DFT results

formula	symmetry	functional	formation energy [eV atom⁻¹]
Ba1 O9 Ru3 Sr2	#123	SevenNet-0 (machine-learned potential)	-1.8